compound	symmetry	method	remark	hole mass (harmonic mean over directions) [m_e]
Pb2Sn3HgSe6	No. 8	rVV10	-	0.338
CsRbCaCl2Br2	No. 107	mBEEF	doubtful	2.701